Formula & Space group & Case & Theory & Remark & Result \\
\hline
monoclinic Li$_3$Ag$_2$AuF$_6$ & #12 & - & AK13 & - & average high-frequency dielectric constant 3.629; isotropically averaged refractive index n(λ → ∞) 1.905 \\
cubic LiZrPdGa & #216 & - & PBEsol & doubtful & average high-frequency dielectric constant 20.57; average lattice thermal conductivity at 300 K 11.68 W/mK; κ$_l$,avg (300 K, no isotope scattering) 12.62 W/mK; isotropically averaged refractive index n(λ → ∞) 4.535 \\
MgCdSeS & P1 & - & PBEsol & - & average high-frequency dielectric constant 5.918; isotropically averaged refractive index n(λ → ∞) 2.433 \\
orthorhombic Sb$_2$OSe$_2$ & #36 & - & r2SCAN & doubtful & average high-frequency dielectric constant 15.10; isotropically averaged refractive index n(λ → ∞) 3.886 \\
monoclinic InGa$_2$AlAsP$_3$ & #8 & - & r2SCAN+D4 & - & average high-frequency dielectric constant 9.329; isotropically averaged refractive index n(λ → ∞) 3.054 \\
monoclinic Be$_2$Sn$_2$P$_3$As & #5 & +2.4% biaxial strain parallel to (001), zero out-of-plane strain & PBEsol & doubtful & average high-frequency dielectric constant 12.05; isotropically averaged refractive index n(λ → ∞) 3.471 \\
monoclinic Cu$_2$SiS$_3$ & - & - & PBEsol & doubtful & average high-frequency dielectric constant 9.329; isotropically averaged refractive index n(λ → ∞) 3.054 \\
hexagonal Cs$_6$Br$_5$Cl & #189 & - & r2SCAN & - & average high-frequency dielectric constant 2.439; isotropically averaged refractive index n(λ → ∞) 1.562; optical birefringence (extraordinary minus ordinary) 0.023 \\
rhombohedral CsI$_2$Cl & #166 & - & PBEsol & - & average high-frequency dielectric constant 4.874; isotropically averaged refractive index n(λ → ∞) 2.208 \\
tetragonal AgCuAl$_2$Te$_4$ & #82 & - & PBEsol & doubtful & average high-frequency dielectric constant 9.752; isotropically averaged refractive index n(λ → ∞) 3.123 \\
triclinic AlZn$_2$SbSO$_5$ & #1 & cell parameters taken from ScZn$_2$SbSO$_5$ & r2SCAN & doubtful & average high-frequency dielectric constant 5.210; isotropically averaged refractive index n(λ → ∞) 2.283 \\
rhombohedral ScZn$_2$SbO$_6$ & #146 & - & r2SCAN & - & average high-frequency dielectric constant 4.224; isotropically averaged refractive index n(λ → ∞) 2.055; optical birefringence (extraordinary minus ordinary) -0.032 \\
rhombohedral K$_3$Ag$_3$Bi$_2$ & #166 & - & r2SCAN+D3(BJ) & doubtful & average high-frequency dielectric constant 9.495; isotropically averaged refractive index n(λ → ∞) 3.081 \\
orthorhombic Rb$_2$PdSe$_2$ & #71 & - & PBEsol & - & average high-frequency dielectric constant 6.453; isotropically averaged refractive index n(λ → ∞) 2.540 \\
Cd2Si2PAs3 & C2 & - & PBEsol & doubtful & average high-frequency dielectric constant 12.96; isotropically averaged refractive index n(λ → ∞) 3.601 \\
tetragonal CaHN & #107 & - & PBEsol+D3(BJ) & - & average high-frequency dielectric constant 4.648; isotropically averaged refractive index n(λ → ∞) 2.156; optical birefringence (extraordinary minus ordinary) -0.059 \\
rhombohedral BiAlF$_6$ & #148 & cell parameters taken from BiGaF$_6$ & GAM & - & average high-frequency dielectric constant 2.377; isotropically averaged refractive index n(λ → ∞) 1.542; optical birefringence (extraordinary minus ordinary) 0.019 \\
rhombohedral BaCa$_2$Ta$_2$O$_8$ & #160 & - & r2SCAN+D3(BJ) & - & average high-frequency dielectric constant 3.436; isotropically averaged refractive index n(λ → ∞) 1.854; optical birefringence (extraordinary minus ordinary) 0.056 \\
monoclinic Cs$_2$Al$_2$SeS$_3$ & #6 & - & PBEsol & - & average high-frequency dielectric constant 3.429; isotropically averaged refractive index n(λ → ∞) 1.852 \\
orthorhombic Cs$_2$Li$_4$AsSb & #25 & - & r2SCAN+D4 & doubtful & average high-frequency dielectric constant 5.617; isotropically averaged refractive index n(λ → ∞) 2.370 \\
tetragonal BeZnCd$_2$Se$_4$ & #111 & - & r2SCAN & - & average high-frequency dielectric constant 6.301; isotropically averaged refractive index n(λ → ∞) 2.510 \\
monoclinic MgCd$_4$Te$_2$S$_3$ & #8 & - & PBEsol & doubtful & average high-frequency dielectric constant 6.910; isotropically averaged refractive index n(λ → ∞) 2.629 \\
Rb2Na4Ag2S3O & Pm & - & r2SCAN+D3(BJ) & - & average high-frequency dielectric constant 3.451; isotropically averaged refractive index n(λ → ∞) 1.858 \\
monoclinic CaPbCdO$_2$I$_2$ & #8 & - & PBEsol & - & average high-frequency dielectric constant 5.804; isotropically averaged refractive index n(λ → ∞) 2.409 \\